{"compound": "A-type lanthanum oxide", "system": "La vacancy defect (VLa), charge 0, spin 1/2, about C1 symmetry, nucleus: La with 7 O at 2.27 to 2.86 Å, 3.35 Å from the atom with the most spin", "method": "DD-PBE0 on HSE06 geometries", "remark": "a lower, rearranged state exists; the state is in doubt; the isotropic part lacks core polarization", "isotropic ¹³⁹La hyperfine coupling a [MHz]": 10.1, "axial ¹³⁹La hyperfine coupling b (A∥ = a + 2b) [MHz]": 10.2}